{"compound": "a-In–Ga–Zn–O with cation ratio In:Ga:Zn = 1:1:4", "system": "O atom (bonded to 4 Zn; 2.99 Å from the defect) at an O vacancy holding one H (charge -1; as H on metal; the missing O was bonded to 4 Zn; nearest metals Zn at 1.5 Å, Zn at 1.7 Å, In at 2.1 Å, Zn at 2.7 Å and Zn at 3.3 Å)", "method": "HSE06 on r2SCAN geometries", "remark": "such values missed their lab check; a learned potential made the glass; it may ionize in a larger cell; metals trap two of the electrons, and in HSE06 such forms are almost never as stable as charge +1", "quadrupole coupling C_Q of ¹⁷O [MHz]": -2.24}
{"compound": "CsCl-type LaAg", "space_group": "Pm-3m", "system": "r2SCAN structure", "method": "PBEsol + Boltzmann transport with a constant mean free path", "remark": "the same calculation in r2SCAN missed its lab check; the lattice has imaginary phonons at 295 K in one or more functionals", "ordinary weak-field Hall coefficient at 295 K (negative if electron-like) [×10⁻¹⁰ m³/C]": 0.459}
{"compound": "WZ-ZnO(101̄0) (clean surface + 6.0 H_ads per nm²)", "system": "periodic surface cell, 1.34 nm² in area", "method": "r2SCAN+rVV10", "shift of the vacuum level from the unmodified surface (against the potential deep in the slab) [eV]": -0.32}
{"compound": "InSb", "space_group": "No. 216", "system": "1/6[112̄](111) slip, slip between the narrowly spaced planes (glide set), 3% out-of-plane tension, p–V-type work against that constant normal stress counted", "method": "HSE06 on r2SCAN geometries", "remark": "not checked against measurements; the cell has little or no gap", "unstable stacking fault energy (relaxed only along the normal) [mJ/m²]": 845, "fault energy after the whole slip (relaxed only along the normal) [mJ/m²]": 29.8}
{"compound": "substitutional H on an O site (H_O) in amorphous InGaZnO₄ quenched at 270 K/ps", "system": "mean over sites, E_F = E_c, versus ½O₂ and ½H₂", "method": "HSE06", "remark": "a learned potential made the glass; not checked against measurements; some of its traps are shallow in r2SCAN, and may ionise in a larger cell", "formation energy (charge -1) [eV]": 4.30}
{"compound": "gaseous PH(CF3)", "system": "name: hydrido(trifluoromethyl)phosphorus", "method": "PBE0-D3(BJ)//ωB97X-D3(BJ)", "remark": "not checked against measurements", "vertical ionization energy [eV]": 10.45, "adiabatic ionization energy (the cation is rearranged) [eV]": 8.40, "vertical electron affinity [eV]": 1.79, "adiabatic electron affinity [eV]": 1.94, "anion vertical detachment energy [eV]": 2.09}
{"compound": "amorphous indium gallium oxide with an atomic In:Ga ratio of 3:1", "system": "Ga atom (bonded to 5 O; 3.43 Å from the defect) at interstitial H (charge +1; as a hydroxyl; nearest metals In at 2.7 Å, In at 2.8 Å, In at 2.8 Å, In at 3.0 Å and In at 3.0 Å)", "method": "r2SCAN", "remark": "not checked against measurements; a learned potential made the glass; includes a lasting rearrangement of the glass; without the cell's charged background, about 0.2 eV higher per unit of positive charge; with the core hole its sign may differ", "initial-state Ga 1s binding-energy shift (relative to its element's mean in the defect-free film) [eV]": 0.03, "initial-state Ga 1s binding-energy shift (relative to the same atom without the defect) [eV]": 0.04}
{"compound": "amorphous Al₂O₃ with 7.2 OH/nm²", "system": "reaction PhPO3H2 → C6H6O3P* + H* (by O-H scission; PhPO3H2 = phenylphosphonic acid), 1.11 nm² supercell, gas pressure 10 Pa", "method": "transition-state theory on rev-vdW-DF2//r2SCAN+rVV10", "remark": "this method missed its lab check on sticking probabilities; a lower path may exist; includes a surface proton's move; one patch of a glass that a learned potential made; other bonds change too; the slab has a lower form; with estimated vibrations", "log10 of the rate constant of the reaction from the adsorbed state in s⁻¹ (250 °C)": 5.5}
{"compound": "EI fragmentation C₂F₅I + e⁻ → [CF₃]⁺ + CF₂I + 2e⁻ (gas phase)", "system": "parent molecule: pentafluoroiodoethane", "method": "PBE0-D3(BJ)//ωB97X-D3(BJ)", "thermochemical threshold energy at 0 K [eV]": 12.70}
{"compound": "clean C54 TiSi₂(001) surface", "system": "F atom (in F4Mo; bonded to Mo, and to Ti of the surface; one of 2 alike) of reacted MoF6 (split into F4Mo (on Si and Ti) and 2 × F (on Ti)), surface coverage 0.64 nm⁻²", "method": "r2SCAN on r2SCAN+rVV10 geometries", "remark": "the thin slab distorts; the surface is metastable, as it has a lower form; other products may be lower", "Bader charge of F (ground state) [e]": -0.71, "Bader charge of F (with the core hole, counting its charge) [e]": -0.03, "adsorbate's gain of Bader electrons with the core hole (which overstates the charge transfer)": 0.62}
{"compound": "a-Si₃N₄ with 4.3 NH₂/nm² and 4.3 NH/nm²", "system": "reaction [C2H3O2]* + Mo(C6H6)2 → [C2H3O2]Mo(C6H6)* + C6H6 at a full inhibitor layer of acetic acid (bound by AcOH + NH2* → C2H3O2* + NH3; 4.3 per nm²), 1.16 nm² of surface per supercell", "method": "rev-vdW-DF2//r2SCAN+rVV10", "remark": "not checked against measurements; from a constrained structure, not a true saddle; its edge-sharing tetrahedra may be unusually reactive; one patch of a glass that a learned potential made; the slab has a lower form; the true top may be higher", "activation barrier (from the adsorbed state) [eV]": 0.76}
{"compound": "gas-phase dissociation SnCl2(OMe2) → SnCl(OMe2) + Cl", "method": "r2SCAN-D4//ωB97X-D3(BJ)", "remark": "not checked against measurements", "bond dissociation energy at 0 K [eV]": 4.14}
{"compound": "wurtzite AlN", "system": "point defect As_N, q = +1, S = 1/2, n_def = 1 × 10²⁰ cm⁻³, no scattering by free electrons or holes", "method": "PBEsol (partly with r2SCAN force constants) + T-matrix and Boltzmann transport", "remark": "the same calculation in r2SCAN missed its lab check on dopants that give free carriers; the defect's scattering is probably a little low; leaves out scattering by the defect's spin or reorientation; from a small supercell, whose images affect the defect strongly; sensitive to a small gap between the defect's levels", "mean phonon-defect scattering rate from the force-constant change alone (2 THz) [ns⁻¹]": 16, "mean phonon-defect scattering rate from the force-constant change alone (3 THz) [ns⁻¹]": 160, "mean phonon-defect scattering rate from the force-constant change alone (4 THz) [ns⁻¹]": 360, "mean phonon-defect scattering rate from the force-constant change alone (6 THz) [ns⁻¹]": 220, "mean phonon-defect scattering rate from the force-constant change alone (8 THz) [ns⁻¹]": 170, "mean phonon-defect scattering rate from the force-constant change alone (12 THz) [ns⁻¹]": 150}
{"compound": "wurtzite GaN(0001) slab between two MoSi₂(110) contacts held at equal potential", "system": "8 cation planes thick, tetragonal MoSi2 strained to fit the film, single domain", "method": "PBEsol with a finer k-mesh on r2SCAN+rVV10 geometries", "remark": "the same calculation in r2SCAN+rVV10 missed its lab check; the electrode is strained by up to 5.8%; an electrode reconstructed; an interface reacted; includes any change in the interface's bonding", "change in the electron barrier on polarization switching (pointing away from the electrode minus toward it) [eV]": -0.56}
{"compound": "β-phase ZrF₄(100)", "system": "ligand transfer F* + Si(CH3)4 → CH3* + SiF(CH3)3, which hands CH3 to a top Zr atom (originally bonded to 6 F), periodic surface cell, 1.54 nm² in area", "method": "r2SCAN+rVV10", "zero-point correction to the activation barrier (from the adsorbed state) [eV]": 0.00, "zero-point correction to the transition-state energy (relative to the separated reactants) [eV]": 0.00, "zero-point correction to the adsorption energy before reaction [eV]": 0, "zero-point correction to the reaction energy (from the separated reactants to the separated products) [eV]": -0.05}
{"compound": "a-In–Ga–Zn–O with cation ratio In:Ga:Zn = 2:1:2", "system": "O atom (bonded to 2 In and 1 Zn at 1.86 to 2.09 Å), quenched structure 1, no defects", "method": "HSE06 on r2SCAN geometries", "remark": "such values missed their lab check; a learned potential made the glass", "quadrupole coupling C_Q of ¹⁷O [MHz]": 4.54}